DFT results

NpMnO4 (space group Cmmm, #65)
functional: r2SCAN+U
total solar absorptance of an opaque surface: 77 %
luminous transmittance of a 10 nm thick film: 76 %
spectral width of the hyperbolic regime: 0.31 eV
absorptive part ε_2 of the interband dielectric function averaged from 800 to 2500 nm: 4.7

C3H10Br3HgN (space group P21/c)
functional: r2SCAN+rVV10
formation energy: -0.33 eV atom⁻¹

RhSbTe (space group P21/c, #14)
functional: HSE06
calculated band gap including spin-orbit coupling: 0.00 eV

Sn4CuNi3Ca2 (space group P-4m2, #115)
functional: r2SCAN
mean Ca Bader volume: 14.4 Å³
mean Ni Bader volume: 18.0 Å³
mean Cu Bader volume: 17.1 Å³
mean Sn Bader volume: 24.8 Å³